formula & symmetry & case & functional & remark & result & measured \\
\hline
BaCo₂H₆ & P6/mmm, no. 191 & - & PBEsol & - & optical reflectivity at a wavelength of 589 nm 18.73 %; refractive index at 589 nm 1.280; extinction coefficient κ (λ = 589 nm) 1.050; refractive index at 193 nm 1.946; extinction coefficient κ (λ = 193 nm) 1.226 & - \\
Zr₂TiPd₂Ni₂As₄ & Pm, no. 6 & - & LAK & - & optical reflectivity at a wavelength of 589 nm 52.01 %; refractive index at 589 nm 3.498; extinction coefficient κ (λ = 589 nm) 2.988; refractive index at 193 nm 1.895; extinction coefficient κ (λ = 193 nm) 1.976 & - \\
Cr₃Fe₃Ga₂ & Pmmm, no. 47 & - & PBEsol & doubtful & optical reflectivity at a wavelength of 589 nm 59.39 %; refractive index at 589 nm 3.652; extinction coefficient κ (λ = 589 nm) 3.785; refractive index at 193 nm 1.454; extinction coefficient κ (λ = 193 nm) 2.079 & - \\
B2 TiRu & - & ε = -1.5% along [111], all other strain components zero & SCAN+rVV10 & - & optical reflectivity at a wavelength of 589 nm 58.81 %; refractive index at 589 nm 5.879; extinction coefficient κ (λ = 589 nm) 3.127; refractive index at 193 nm 0.933; extinction coefficient κ (λ = 193 nm) 2.998 & - \\
Hf₂P₃ & Cmcm, no. 63 & - & r2SCAN & - & optical reflectivity at a wavelength of 589 nm 45.31 %; refractive index at 589 nm 3.050; extinction coefficient κ (λ = 589 nm) 2.430; refractive index at 193 nm 1.912; extinction coefficient κ (λ = 193 nm) 2.362 & - \\
HAlS2 & Pmn21 & - & GW (G₀W₀@r2SCAN) & doubtful & optical reflectivity at a wavelength of 589 nm 14.23 %; refractive index at 589 nm 2.212; extinction coefficient κ (λ = 589 nm) 0.000 & - \\
Fr3KBrCl3 & Amm2 & - & HSE06+BSE & - & optical reflectivity at a wavelength of 589 nm 7.547 %; refractive index at 589 nm 1.758 & - \\
TaW₅Mo₄ & P4/mmm, no. 123 & under biaxial strain of -1.5% in the (001) plane & r2SCAN-L & - & optical reflectivity at a wavelength of 589 nm 58.19 %; refractive index at 589 nm 3.662; extinction coefficient κ (λ = 589 nm) 3.647; refractive index at 193 nm 1.073; extinction coefficient κ (λ = 193 nm) 3.256 & - \\
HfTiGe₂O₈ & I-4, no. 82 & under biaxial strain of +1.6% in the (001) plane & PBEsol & - & optical reflectivity at a wavelength of 589 nm 20.17 %; refractive index at 589 nm 2.631; extinction coefficient κ (λ = 589 nm) 0.000; refractive index at 193 nm 2.005 & - \\
Nb₇Ge & I4/mmm, no. 139 & - & PBEsol & - & optical reflectivity at a wavelength of 589 nm 61.49 %; refractive index at 589 nm 2.760; extinction coefficient κ (λ = 589 nm) 3.812; refractive index at 193 nm 1.019; extinction coefficient κ (λ = 193 nm) 2.710 & - \\
bcc chromium & - & under biaxial strain of +0.5% in the (001) plane & OFR2 & - & optical reflectivity at a wavelength of 589 nm 64.28 %; refractive index at 589 nm 4.864; extinction coefficient κ (λ = 589 nm) 4.480; refractive index at 193 nm 0.612; extinction coefficient κ (λ = 193 nm) 2.135 & unstrained Cr (Im-3m): refractive index 3.215 (at 564 nm) \\
Cu₂SnAs₂ & I-42d, no. 122 & with the lattice vectors of Cu₂GeAs₂ & PBEsol & - & optical reflectivity at a wavelength of 589 nm 57.34 %; refractive index at 589 nm 5.346; extinction coefficient κ (λ = 589 nm) 3.140; refractive index at 193 nm 1.370; extinction coefficient κ (λ = 193 nm) 2.448 & - \\
As2S3 & P21/m & on the lattice of Sb2S3 & HSE06+D3(BJ) & - & optical reflectivity at a wavelength of 589 nm 54.75 %; refractive index at 589 nm 4.895; extinction coefficient κ (λ = 589 nm) 2.919; refractive index at 193 nm 1.406; extinction coefficient κ (λ = 193 nm) 1.886 & unstrained As2S3 (amorphous, glass): refractive index 2.3815 (at 10000 nm) \\
tantalum pentoxide & C2/m, no. 12 & under 6 GPa pressure & HSE06+BSE & - & optical reflectivity at a wavelength of 589 nm 16.24 %; refractive index at 589 nm 2.350 & Ta2O5 (phase not stated) at ambient pressure: refractive index 2.28 (at 400 nm) \\
Zn8S3Se4Te & P4/mmm & - & PBEsol & - & optical reflectivity at a wavelength of 589 nm 34.94 %; refractive index at 589 nm 3.849; extinction coefficient κ (λ = 589 nm) 0.391; refractive index at 193 nm 1.288; extinction coefficient κ (λ = 193 nm) 2.146 & - \\
Ti₃Co₂PdSi₃ & Amm2, no. 38 & - & r2SCAN & - & optical reflectivity at a wavelength of 589 nm 54.11 %; refractive index at 589 nm 3.433; refractive index at 193 nm 1.920; extinction coefficient κ (λ = 193 nm) 1.911 & - \\
Tl₂SnSeTe & P2₁/m, no. 11 & - & MS2 & - & optical reflectivity at a wavelength of 589 nm 51.15 %; refractive index at 589 nm 4.620; extinction coefficient κ (λ = 589 nm) 2.499; refractive index at 193 nm 0.998; extinction coefficient κ (λ = 193 nm) 1.870 & - \\
Cd5HgO6 & C2/m & +1.6% biaxial strain in the (001) plane & r2SCAN & - & optical reflectivity at a wavelength of 589 nm 21.79 %; refractive index at 589 nm 2.640; extinction coefficient κ (λ = 589 nm) 0.502; refractive index at 193 nm 1.884; extinction coefficient κ (λ = 193 nm) 1.049 & - \\
Zr₄Ru & R-3m, no. 166 & - & r2SCAN & - & optical reflectivity at a wavelength of 589 nm 55.24 %; refractive index at 589 nm 3.788; refractive index at 193 nm 0.945; extinction coefficient κ (λ = 193 nm) 2.400 & - \\
NaPrRuH₆ & P4/nmm, no. 129 & - & r2SCAN & - & optical reflectivity at a wavelength of 589 nm 17.09 %; refractive index at 589 nm 2.403; extinction coefficient κ (λ = 589 nm) 0.108; refractive index at 193 nm 1.864; extinction coefficient κ (λ = 193 nm) 1.335 & - \\
BaLuCuCoO₅ & P4mm, no. 99 & - & r2SCAN & doubtful: two programs disagree under PBEsol & optical reflectivity at a wavelength of 589 nm 14.60 %; extinction coefficient κ (λ = 589 nm) 0.632 & - \\
Ru₃CuAl₄ & Pmmm, no. 47 & - & PBEsol & - & optical reflectivity at a wavelength of 589 nm 53.84 %; refractive index at 589 nm 2.647; extinction coefficient κ (λ = 589 nm) 3.104; refractive index at 193 nm 2.435; extinction coefficient κ (λ = 193 nm) 1.915 & - \\
ZrPtGe₂ & P4/nmm, no. 129 & - & r2SCAN & - & optical reflectivity at a wavelength of 589 nm 63.19 %; refractive index at 589 nm 3.171; extinction coefficient κ (λ = 589 nm) 4.130; refractive index at 193 nm 1.596; extinction coefficient κ (λ = 193 nm) 2.156 & - \\
Y2Zn17 & R-3m & - & revTPSS & - & optical reflectivity at a wavelength of 589 nm 62.63 %; refractive index at 589 nm 4.268; extinction coefficient κ (λ = 589 nm) 4.235; refractive index at 193 nm 0.426; extinction coefficient κ (λ = 193 nm) 2.082 & - \\
Cr₄Mo₃ & C2/m, no. 12 & under biaxial strain of +0.75% in the (001) plane & PBEsol & - & optical reflectivity at a wavelength of 589 nm 63.41 %; refractive index at 589 nm 3.754; extinction coefficient κ (λ = 589 nm) 4.294; refractive index at 193 nm 0.829; extinction coefficient κ (λ = 193 nm) 2.647 & - \\
GePoTe & P2₁/m, no. 11 & - & r2SCAN+rVV10 & - & optical reflectivity at a wavelength of 589 nm 63.99 %; refractive index at 589 nm 2.217; extinction coefficient κ (λ = 589 nm) 3.778; refractive index at 193 nm 1.145; extinction coefficient κ (λ = 193 nm) 1.756 & - \\
antiperovskite tetracobalt nitride & - & - & r2SCAN & doubtful: two programs disagree under PBEsol & optical reflectivity at a wavelength of 589 nm 54.56 %; extinction coefficient κ (λ = 589 nm) 3.116 & - \\
AgAl₃ & P6₃/mmc, no. 194 & - & PBEsol & - & optical reflectivity at a wavelength of 589 nm 88.87 %; refractive index at 589 nm 1.107; extinction coefficient κ (λ = 589 nm) 5.946; refractive index at 193 nm 0.478; extinction coefficient κ (λ = 193 nm) 1.703 & - \\
Cu₃PTe₄ & P-43m, no. 215 & - & r2SCAN & - & optical reflectivity at a wavelength of 589 nm 39.90 %; refractive index at 589 nm 2.742; extinction coefficient κ (λ = 589 nm) 2.061; refractive index at 193 nm 1.602; extinction coefficient κ (λ = 193 nm) 2.184 & - \\
NbIr & P4/mmm, no. 123 & +1% [001] uniaxial strain & r2SCAN & - & optical reflectivity at a wavelength of 589 nm 55.28 %; refractive index at 193 nm 1.306; extinction coefficient κ (λ = 193 nm) 2.830 & - \\
CuVO₃ & Im-3, no. 204 & under biaxial strain of +1.6% in the (111) plane & r2SCAN & doubtful: two programs disagree under PBEsol & optical reflectivity at a wavelength of 589 nm 28.66 %; extinction coefficient κ (λ = 589 nm) 1.473 & - \\
Hf₂Pt₃Si₄ & P-3m1, no. 164 & - & PBEsol & - & optical reflectivity at a wavelength of 589 nm 47.03 %; refractive index at 589 nm 3.802; extinction coefficient κ (λ = 193 nm) 2.192 & - \\